rev-vdW-DF2 gives the band of the Si-O stretch of OH bonded to Si (mixed with the bend of OH bonded to Si; motion of the slab's own bonds; the lower in wavenumber of 2 such; one mode per cell) at the reacting site after the step O-SiMe3* + SiH2Cl2 → O-SiH2Cl* + SiMe3Cl (earlier: SiMe3(NMe2) binds at O-H and loses NMe2 as HNMe2) on α-cristobalite SiO2(101) with 4.9 single silanols per nm² (1.6 nm² cell) (remark: such values missed their lab check in r2SCAN+rVV10; the product may have lower forms) a ν̃_harm of 875 1/cm.